With r²SCAN+rVV10 on rescaled PBEsol geometries, we obtain for the densely packed, square-faceted A step on the (111) facet of Ni (Fm-3m) (unreconstructed, one layer high, from the vicinal (112) surface with terraces 5.7 Å wide) (remark: such dipoles came out smaller than the few measured ones) a dipole moment per step-edge period μ_step (positive for a work function decrease) of 0.114 D.